Task: estimate the DFT (PBEsol) result for tetragonal Pb₄CdS₅ (110) (space group I4) (6.5-Å-thick slab).
Answer: ionization potential 4.6 eV

Q: What does DFT (PBEsol) give for rhombohedral MgAlGaHfO₆ (space group R3)?
A: The effective mass of electrons is 0.40 m₀.

Q: What does r2SCAN meta-GGA give for tetragonal V₄N₃ (100) (space group I4/mmm) (4.0-Å-thick slab)?
A: The surface energy σ is 1.3 J m⁻².

Task: estimate the r2SCAN meta-GGA result for triclinic Hf₄Ga₂S (space group P-1).
Answer: DOS near EF (about ±0.4 eV) 0.544 states/eV per atom

Q: What does PET-OMat-S (machine-learned potential) give for cubic ScCoPtGa (space group F-43m)?
A: The softest optical mode frequency at q = 0 (negative if unstable) is 130.9 1/cm.

Q: What does DD-r2SCANH give for the point defect Au_Mg in monoclinic Mg₂V₂O₇ (space group C2/c) (1 out of 8)?
A: The theoretical energy gap between occupied and unoccupied states is 3.582 eV, the net μ_spin per cell is 1 μ_B and the maximum atom-resolved spin moment is 0.572 μ_B.

Q: What does r2SCAN meta-GGA give for orthorhombic SrMg₅Pd₂ (010) (space group Immm) (4.1-Å-thick slab)?
A: The nearest-neighbor distance averaged over all atoms is 2.749 Å, the z_max − z_min of the slab's atomic positions is 2.870 Å and the min. internuclear distance is 2.592 Å.

Task: estimate the r2SCAN meta-GGA result for the (110) surface of Fe2HfF8 (space group I-42m) (10.4 Å film).
Answer: magnetic moment per atom 0.7 Bohr magnetons per atom

Q: What does r2SCAN+D3(BJ) give for the point defect Ta_Zr in orthorhombic ZrI₂Cl (space group Ama2) (1 out of 8)?
A: The energy of substitution is 3.0 eV.

Q: What does r2SCAN+SOC give for tetragonal Y₅CuTe₄ (space group I4/m)?
A: The DOS near EF (about ±0.2 eV) is 0.373 states/eV per atom.

Q: What does DFT (PBEsol) give for tetragonal CaCo₂Si₂N (100) (space group I4/mmm) (3.7-Å-thick slab)?
A: The magnetic moment per atom is 0.2 Bohr magnetons per atom.

Q: What does r2SCAN meta-GGA give for the point defect V_Ge (q = 0) in tetragonal Hf₂TaGe₂ (space group P4/mbm) (relative to the pure elements, supercell of 30 atoms)?
A: The energy of formation is 3.5 eV.

Task: estimate the BEEF-vdW result for monoclinic PtAg₂ (100) (space group P2/m) (20.8-Å-thick slab).
Answer: theoretical VBM–CBM gap 0.0 eV

Q: What does DFT-LDA give for cubic Te (110) (space group Pm-3m) (8.9-Å-thick slab)?
A: The vacuum work function is 4.9 eV.
In the lab, Te (phase not stated) shows a work function of 4.95 eV (listed as electronic, not thermal, work function).

Q: What does SevenNet-l3i5 (machine-learned potential) give for orthorhombic Sc₃CuZnCd₂Si₂ (space group Amm2)?
A: The polycrystalline transverse sound velocity is 2.416 km/s and the Debye temperature from elastic constants is 306.9 K.

Q: What does MS-PBEl give for orthorhombic TiTaCr (space group Imma)?
A: The theoretical VBM–CBM gap is 0.0 eV.

Task: estimate the PET-OMat-S (machine-learned potential) result for the (010) surface of IrNi5 (space group Amm2) (3.8 Å film).
Answer: surface energy σ 2.4 J m⁻²

Task: estimate the PET-OMAD-S (machine-learned potential) result for the point defect In_Ru in orthorhombic RuB₂ (space group Pmmn) (1 out of 8).
Answer: energy of substitution 4.9 eV

Q: What does rVV10 give for monoclinic Ga₆Te₃SeS₂ (space group Cm)?
A: The E_f is -0.5 eV/atom.

Task: estimate the HSE06 hybrid DFT result for monoclinic WAlO₄ (space group P2₁/c).
Answer: DOS near EF (about ±0.4 eV) 0.316 states/eV per atom

Task: estimate the DFT (PBEsol) result for the point defect V_Ga (q = 0) (site 2 of 2) in monoclinic InGa₂B₂Sb₅ (space group Cm) (cell size N_atoms = 30).
Answer: DOS near EF (about ±0.4 eV) 0.238 states/eV per atom

Q: What does r2SCAN+D3(BJ) give for the (100) surface of CaMgPt2Al (space group I-4m2) (6.1 Å film) (remark: doubtful)?
A: The DOS near EF (about ±0.2 eV) is 0.303 states/eV per atom.

Q: What does mBEEF give for Zn substituting for Ge (5-fold site) in Ru2Ge3 (space group P-4c2) (1 in 24)?
A: The theoretical largest energy gap near the Fermi level is 0.344 eV and the theoretical energy gap between occupied and unoccupied states is 0.000 eV.
As measured, undoped Ru2Ge3 (high-temperature, P-4c2) has a band gap of 0.34 eV (thermal gap).

Q: What does PBEsol+DMFT give for tetragonal Rh₅NiAl₄ (110) (space group P4/mmm) (4.2-Å-thick slab)?
A: The maximum long-time d-shell magnetic moment in the paramagnetic phase is 0.521 μ_B, the maximum instantaneous local moment of a d shell is 1.180 μ_B and the quasiparticle mass renormalization is 1.536.